1. amorphous In2O3 (a-In2O3), O atom (bonded to 4 In at 2.10 to 2.33 Å) (the lower in coupling of 2 such), melt-quench model no. 5, without defects: LAK on r2SCAN geometries (remark: such values missed their lab check; a learned potential made the glass) C_Q(¹⁷O) -3.28 MHz
2. MgO, Pt substituting for Mg (Pt_{Mg}), μ_tot(q = +2) = 0 μB, μ_tot(q = +1) = 1 μB: DFT-r2SCAN (remark: such energies were too low in their lab check) Eem for electron capture at q = +2 (vertical, if radiative) 2.05 eV, vertical photoionisation energy for electron release from charge state +1 5.30 eV, vertical optical emission energy, defect to valence band, charge +1 before capture 0.39 eV, vertical photoionization energy for hole emission from charge state +2 3.65 eV
3. GaAs, Ta interstitial defect (Ta_{i}), charge +2, spin 3/2, about Td symmetry, nucleus: Ga with 4 As at 2.44 to 2.47 Å, 6.22 Å from the atom with the most spin, mean of 12 alike: PBEsol on HSE06 geometries (remark: the isotropic part lacks core polarization) ⁶⁹Ga isotropic hyperfine coupling 4.12 MHz, Ga-69 dipolar hyperfine constant A_dip (A∥ = A_iso + 2A_dip) 0.17 MHz
4. surface step H2* + Cl* → HCl* + H* on the mixed Ni/Si-terminated NiSi(111) surface carrying 6.9 preadsorbed Cl per nm², A = 1.16 nm²: r2SCAN+rVV10//rev-vdW-DF2 (remark: the same calculation in rev-vdW-DF2 missed its lab check on clean surfaces' barriers; the layer rearranges into a higher form than its reference, and a lower one may exist) activation energy relative to the separately adsorbed reactants 0.94 eV, transition-state energy relative to the separately adsorbed products 0.42 eV
5. substitutional nitrogen (N_O) near the interface in an amorphous Al2O3-on-InGaZnO4 stack, both layers amorphous, d = 0.6 Å from interface 2 into a-InGaZnO4, first shell 1 Al / 1 Ga / 1 In: DFT-HSE06 (remark: one site in one model; a metastable level; the glass itself may hold the carrier; includes a wider rearrangement of the stack; not converged with the cell's size; an unsure charge correction; this method missed its lab check) trap energy ET − EV for the +3/+2 transition, with respect to the a-InGaZnO4 valence band 1.63 eV, (+3/+2) charge transition level below the CBM of amorphous InGaZnO4 1.00 eV, trap energy ET − EV for the +3/+2 transition, with respect to the a-Al2O3 valence band 1.50 eV, (+3/+2) charge transition level below the CBM of amorphous Al2O3 3.94 eV, trap energy ET − EV for the +2/+1 transition, with respect to the a-InGaZnO4 valence band 0.77 eV, (+2/+1) charge transition level below the CBM of amorphous InGaZnO4 1.85 eV
6. RuO2 in P42/mnm, diffusion of interstitial F: PBEsol on rescaled r2SCAN geometries (remark: not checked against measurements; run without spin, though r2SCAN would give the crystal moments; an unconverged hop may be higher; a lower path may have been missed) migration barrier for 3D diffusion without ZPE correction 1.09 eV, activation energy for three-dimensional migration including r2SCAN zero-point energy 1.07 eV
7. MoN in Pnma, Be solute, Δμi ≤ 0 and vacancy E_f ≥ 0 as the only bounds on the rich limits, no limits from other compounds: RPBE on r2SCAN geometries (remark: the same calculation in r2SCAN missed its lab check; the perfect host can distort, which makes this less sure; this route is in doubt) activation energy for Mo-vacancy-mediated diffusion at equilibrium under Mo-rich conditions, referenced to the most stable site 2.39 eV, equilibrium activation energy for diffusion by the Mo vacancy mechanism, relative to its most stable site (N-rich limit) 1.95 eV
8. a-HfO2 functionalized with OH at 6.7 groups/nm², Cl atom (in Cl4Ta; bonded to Ta, and to Hf of the surface) of the adsorbed product of the step O-H* + TaCl5 → O-TaCl4* + HCl, 0.84 nm⁻² coverage: HSE06 ΔSCF on r2SCAN+rVV10 geometries (remark: its lab check passed, but had no case like this; one small patch, and a learned potential made the glass; the product may have lower forms) BE(Cl 2p3/2) relative to E_vac of the surface prior to adsorption (single-line experimental calibration) 203.40 eV
9. single Y impurity in porous organosilicate glass (SiCOH) with methyl groups numbering two-thirds of the Si atoms, charge state +2, EF at midgap, averaged over the lowest-energy site of each cell: r2SCAN+rVV10 on r2SCAN geometries (remark: not checked against measurements; the glass is a bond-switching model) E_sol (ref. bulk Y) 0.89 eV, solution energy relative to an isolated Y atom -3.44 eV
10. amorphous Si3N4 slab with 4.3 F/nm² and 4.3 NH/nm² on its surface, B atom (bonded to 3 Cl, and to N of the surface) of intact adsorbed BCl3, 0.86 nm⁻² coverage: r2SCAN ΔSCF on r2SCAN+rVV10 geometries (remark: not checked against measurements; one small patch, and a learned potential made the glass; the surface is metastable, as it has a lower form) B 1s binding energy shift relative to B bonded to 3 Cl in gas-phase BCl3 -2.81 eV, initial-state contribution to the boron 1s chemical shift from boron with 3 bonded chlorine neighbours in BCl3 vapour -1.45 eV, B 1s BE shift due to final-state effects, referenced to B with 3 bonded Cl neighbors in BCl3 vapor -1.36 eV
11. CH4 adsorbed on bare Ag(111), coverage 0.87 per nm², intact: r2SCAN+rVV10 minimum nonbonded C(ads)···Ag(surf) distance 3.67 Å, largest change in d(C–H) from the free to the adsorbed molecule 0.003 Å
12. gaseous IrO(hfac)(CO), hfac: hexafluoroacetylacetonate: ωB97M-V//ωB97X-D3(BJ) (remark: the singlet is spin-contaminated, so the true gap may be twice this; strong spin-orbit coupling is left out) S–T gap (E_singlet − E_triplet) 29.8 kJ/mol
13. TiAl in P4/mmm, L1_0 structure, uniaxial strain normal to (001), lateral lattice fixed: DFT-PBEsol (remark: past the first instability in r2SCAN) true tensile stress σ at ε = 24% 25.7 GPa, true tensile stress σ at ε = 27% 26.9 GPa, true tensile stress σ at ε = 30% 27.6 GPa, true tensile stress σ at ε = 33% 28.0 GPa, true tensile stress σ at ε = 36% 28.1 GPa, true tensile stress σ at ε = 39% 27.8 GPa
14. Ge(111), with one H on each top Ge atom, etch step (*Ge)Ge(OH)3 + H2O(g) → *GeH + Ge(OH)4(g) (H2O breaking the last Ge-Ge back bond; once the site has reacted with 2 H2O), 1.25 nm² cell: rev-vdW-DF2//r2SCAN+rVV10 (remark: not checked against measurements; may include the relief of strain in an etched pit) reaction energy from separated reactants to separated products 0.13 eV, reaction energy from separated reactants to adsorbed products -0.25 eV, E_des of the gaseous product 0.38 eV
15. SnSSe (Se-Sn-S from the bottom) on ZrS2 bilayer with both layers on AbC sites, sites labeled bottom to top, uppercase for anions and lowercase for cations, strained to the same lattice parameter: rev-vdW-DF2 with spin-orbit coupling (remark: not checked against measurements) Γ-point valence band edge referenced to the upper vacuum level -6.220 eV, layer 1 character of the valence-band maximum (bottom layer = 1) 1 %, layer 2 character of the valence-band maximum (bottom layer = 1) 99 %, vacuum-aligned CBM at M (top-side vacuum reference) -5.807 eV, layer-projected weight of the conduction band minimum (CBM) on layer 1 from the bottom 82 %, layer-projected weight of the conduction band minimum (CBM) on layer 2 from the bottom 18 %
16. polar orthorhombic (Pca21) ZrO2 with Ge on 6.25% of the cation sites and Sn on 6.25% of the cation sites, stress-free, one quasi-random Zr28Ge2Sn2O64 cell, uniform polarization reversal with oxygen crossing the cation planes, through Pbcm: r2SCAN+rVV10 (remark: this method missed its lab check; real films switch at far lower fields) intrinsic coercive field from max. dE/dP along the path, forward switching 15.9 MV/cm, intrinsic switching field from the maximum slope of the energy path, backward 16.3 MV/cm